[PBEsol+SOC] FeOsAl4 (No. 26): magnetic moment = 0.1 μB per atom
[r²SCAN+SOC] BaLaAu4 (I-4m2), (100) surface, 8.4 Å film (remark: doubtful: it includes the strain energy of another functional's geometry): surface energy = 0.8 J/m²